Computed values

Formula	Symmetry	Theory	Formation enthalpy [eV/atom]
YPd14Au	P4/mmm	r2SCAN meta-GGA	-0.23
V2PtSi2	No. 127	r2SCAN meta-GGA	-0.64
Mn4Pd5In	Pmmm	r2SCAN meta-GGA	-0.54
Cu3Mn3O8	No. 166	r2SCAN+U	-1.45
MgHf5Co6	No. 71	r2SCAN meta-GGA	-0.35
Tl2Ra2Cu2HgO8	No. 107	r2SCAN meta-GGA	-1.25
C14H12CdO8S	No. 13	r2SCAN+rVV10	-0.49
LaCuSi	P63/mmc	r2SCAN meta-GGA	-0.67